| compound | case | functional | remark | (-1/-2) charge transition level above the VBM of 4H-SiC [eV] |
|---|---|---|---|---|
| interstitial C near the interface of SiO2 on the polar faces of 4H-SiC | 4.2 Å into the 4H-SiC from interface 1, the Si face, (0001), of 4H-SiC against SiO2, bonded to 1 C + 2 Si at charge +2, bonded to 1 C + 3 Si at charge -2 | TASK | one site in one model; its depth differs with its charge; the same calculation in HSE06 missed its lab check | 2.91 |